First-principles data

Q: What does HSE give for a neutral Ni vacancy in CeNiB4 (I4/mmm) (24-atom cell)?
A: The density of states within about 0.4 eV of the Fermi level is 0.349 states/eV per atom.